First-principles data

| Crystal | Space group | Case | Theory | Volume [Å³ per atom] |
|---|---|---|---|---|
| CdPd5As | P4/mmm | - | r2SCAN-L | 17 |
| BaCu2Sn | R-3m | - | r²SCAN | 25 |
| BaLaPt4 | F-43m, cubic | - | r²SCAN | 21 |
| PtSe2I6 | P-1, triclinic | - | rVV10 | 37 |
| Bi2TiO5 | Cmc21, orthorhombic | - | HSE06 | 16 |
| In3GaTe2SeS | Cm, monoclinic | - | r2SCAN+D3(BJ) | 31 |
| LuAgS2 | C2, monoclinic | - | PET-OMat-S+D3(BJ) (machine-learned potential) | 21 |
| Ga3AlN4 | P3m1, trigonal | -1.2% isotropic strain within the (0001) plane | PET-MAD-S 1.6 (machine-learned potential) | 11 |
| Zn3Al | I4/mmm, tetragonal | - | HSE06 | 16 |
| Ac3LuO4Se2 | Cm, monoclinic | - | PBEsol | 21 |
| AuAgIn3Sn | Pmm2, orthorhombic | - | HISS | 24 |
| TiAs | P-6m2 | -2% biaxial strain in the (0001) plane | HSE06 | 17 |